crystal & case & theory & remark & ¹⁷O QCC (C_Q) [MHz] & η (EFG) \\
\hline
InGaZnO$_{4}$ in a low-density amorphous state at 5.24 g/cm³ & O atom (bonded to 2 In, 1 Ga and 1 Zn; to 1 In, 1 Ga and 1 Zn without the defect; 3.41 Å from the defect) at an O vacancy (charge 0; the missing O was bonded to 2 Ga and 1 Zn; nearest metals Zn at 1.4 Å, Ga at 1.7 Å, Ga at 2.8 Å, Ga at 3.6 Å and In at 3.7 Å) & DFT (r2SCAN) & such values missed their lab check; a learned potential made the glass & 1.98 & 0.83 \\